Task: estimate the DFT-r2SCAN result for orthorhombic CdAg5Al10 (space group Imm2, orthorhombic) (middle dopant–dopant configuration) (remark: doubtful: the cells may differ in a second way, such as a distortion that only some of them made, so their differences needn't come from the stated change).
Answer: interaction energy of the pair (negative for attraction) -0.044 eV

Q: What does DFT-r2SCAN give for rhombohedral Li18Th9As16Se2 (space group R3m, rhombohedral) (distant dopant pair) (remark: doubtful)?
A: The interaction energy of the pair (negative for attraction) is 0.057 eV.

Q: What does PET-OMAD-S (machine-learned potential) give for Pt4Ag2Se7S (space group C2) (far pair)?
A: The interaction energy of the pair (negative for attraction) is 0.025 eV.

Task: estimate the DFT (LDA) result for triclinic Cd2Sn4Zn2O7N (space group P1, triclinic) (distant dopant pair) (remark: doubtful: it includes the strain energy of another functional's geometry).
Answer: interaction energy of the pair (negative for attraction) -0.397 eV